1. AgZnAlTe3 (P1, #1): DFT (r2SCAN) (remark: doubtful) hole mass (harmonic mean over directions) 0.647 m_e
2. Li2BaSiSSe3 (Cm): hybrid DFT (HSE06) hole mass (harmonic mean over directions) 0.699 m_e
3. BaNiZnAs2 (I-4m2): SevenNet-l3i5 (machine-learned potential) lowest optical phonon at the zone centre (negative if imaginary) -39.39 cm⁻¹
4. cinnabar-type cadmium telluride, Zn_Cd center, 1 in 12: hybrid DFT (HSE06) calculated widest gap near the Fermi level 0.902 eV, calculated gap between filled and empty levels 0.902 eV; vs observed: undoped CdTe (sphalerite, F-43m): band gap = 1.5 eV (at Γ)
5. MgY4Ga3 (P4/mmm, #123), Ag_Mg center, 1 in 4: hybrid DFT (HSE06) substitution energy -0.52 eV
6. TiSnNbS6 (Cm), Bi substituting for Sn, 16.7% Bi: rVV10 density of states within about 0.4 eV of the Fermi level 0.333 states/eV per atom
7. Ga5Al3N6As2 (P3m1, #156): DFT (PBEsol) density of states within about 0.4 eV of the Fermi level 0.158 states/eV per atom
8. Ba2NH (barium nitride hydride) (P-3m1, #164): SG4 calculated widest gap near the Fermi level 1.403 eV, calculated gap between filled and empty levels 1.403 eV
9. TaNb2Mo3 (P4/mmm), (110) surface, 6.8 Å film: v2-sregTM density of states within about 0.2 eV of the Fermi level 1.141 states/eV per atom
10. SrCaSi (P4/nmm, #129): DFT (r2SCAN) lattice constant a 4.932 Å, lattice constant c 7.746 Å, density 2.746 g/cm³, mean distance to the nearest neighbour 3.070 Å, mean distance from Si to its 5 nearest neighbours 3.056 Å
11. Sr2Sb2Te, (101) film, about 12 Å thick (on the ordered crystal's own axes), with Nb for the outermost Sb: DFT (LDA) work function 2.20 eV
12. LaZnPO(100) surface (P4/nmm, #129), 12.0 Å film: r2SCAN+rVV10 calculated smallest direct gap 1.387 eV; vs observed: bulk LaZnPO (P4/nmm): band gap = 1.5 eV (approximate)
13. TaNb7N5 (Amm2, #38), neutral V_N center (next to 6 Nb), 26-atom cell: r2SCAN+SOC density of states within about 0.4 eV of the Fermi level 0.583 states/eV per atom
14. TaAs (tantalum arsenide) (I41md, #109), Ti_Ta center, 1 in 18: vdW-DF2 (remark: doubtful) substitution energy -0.83 eV
15. In2Al2PSb3 (P-4m2, #115), neutral Al_P center, 32-atom cell, from the pure elements: DFT (PBEsol) defect formation energy 1.92 eV
16. KCrS2 (potassium chromium disulfide) (P-3m1, #164), (10-10) facet, 6.2 Å film: HSE12 calculated band gap 1.84 eV
17. Y3Sc2 (C2/c, #15): DFT (r2SCAN) lattice constant a 11.56 Å, lattice constant b 6.103 Å, lattice constant c 8.980 Å, density 3.978 g/cm³, mean distance to the nearest neighbour 3.367 Å, β of the conventional cell 109.9 °
18. SbVS4 (P2/m, #10), ultrathin sheet, 1 layer: r2SCAN+D3(BJ) mean distance to the nearest neighbour 2.401 Å, height between the outermost atoms 2.837 Å, lattice constant a 3.475 Å, lattice constant b 6.269 Å
19. Ti2Cu2Al11Ga (P1, #1), close pair: DFT (PBEsol) (remark: doubtful: the cells may differ in a second way, such as a distortion that only some of them made, so their differences needn't come from the stated change) interaction energy of the pair (negative for attraction) -0.133 eV
20. MgZrZn2, film, in (110) orientation,, about 12 Å thick: SOGGA density of states within about 0.2 eV of the Fermi level 0.549 states/eV per atom
21. Ba2HfZrO6 (Fm-3m, #225), neutral Hf_i center, 40-atom cell: r2SCAN+rVV10 (remark: doubtful: the moment doesn't fit the electron count, so bands are partly filled on this k-mesh) net spin moment of the cell 2.667 μB, largest spin moment on one atom 1.165 μB
22. Ba2Au3AgGa4 (C222), Ca substituting for Ba, 1 in 6: DFT (r2SCAN) density of states within about 0.4 eV of the Fermi level 0.486 states/eV per atom
23. In5AlP4Sb2 (P3m1, #156), neutral V_P center (site 1 of 4), 36-atom cell, from the pure elements: r2SCAN+D3(BJ)-ATM+SOC (remark: doubtful: it includes the strain energy of another functional's geometry) defect formation energy 2.28 eV
24. SrLuCuSe3 (Cmcm, #63), S_Se center (5-fold site), 1 in 18: AM05 (remark: doubtful: it includes the strain energy of another functional's geometry) substitution energy -0.25 eV
25. NiPd7Cu2Ag2 (P1, #1): DFT (PBEsol) mean distance from Ni to its 12 nearest neighbours 2.680 Å
26. CdSbO3 (R3, #146), neutral F_i center, 30-atom cell: HSEsol (remark: doubtful: the moment doesn't fit the electron count, so bands are partly filled on this k-mesh) calculated widest gap near the Fermi level 0.356 eV, calculated gap between filled and empty levels 0.000 eV, net spin moment of the cell 0.777 μB, largest spin moment on one atom 0.251 μB
27. V3Ni (Pm-3n), Bi substituting for Ni, 1 in 8: r2SCAN-L density of states within about 0.4 eV of the Fermi level 1.312 states/eV per atom
28. ScGe (scandium monogermanide) (I41/amd, #141), (001) facet, 10.0 Å film: r2SCAN+SOC (remark: doubtful: it includes the strain energy of another functional's geometry) surface energy 1.07 J/m2
29. BaSrBi2NiTe2O12 (R3): hybrid DFT (HSE06) largest spin moment on one atom 1.756 μB, energy of mixing from Ba2Bi2NiTe2O12 and Sr2Bi2NiTe2O12 in the R-3 structure 3.617 meV/atom
30. Ce4Rh12Si (Im-3m, #229), neutral V_Ce center, 34-atom cell: r2SCAN+rVV10 density of states within about 0.4 eV of the Fermi level 0.971 states/eV per atom
31. MgGa2Al2 (I4/mmm, #139), neutral Mg_Al center, 45-atom cell, from the pure elements: hybrid DFT (HSE06) (remark: doubtful: it includes the strain energy of another functional's geometry) defect formation energy -0.10 eV
32. Hf5Te4 (I4/m, #87): DFT (PBEsol) density of states within about 0.4 eV of the Fermi level 0.552 states/eV per atom